Calculated properties

- hydroxylated m-HfO2(-111) surface with terminal OH, bridging OH and H2O coverages of 2.3, 2.3 and 2.3 nm⁻², surface Hf atom (bonded to 6 O, and to N of the adsorbate; 1.9 Å below the adsorbate-free surface's top heavy atom) beside intact adsorbed Hf(NMe2)4, adsorbed at an areal density of 0.76/nm²: PBEsol ΔSCF on r2SCAN+rVV10 geometries (remark: its lab check passed, but had no case like this; at best metastable, as a reacted form is lower; a bond of the surface opens; less sure for a transition metal in a compound) core-level Hf 4f7/2 binding-energy shift (relative to the substrate's own line) 0.04 eV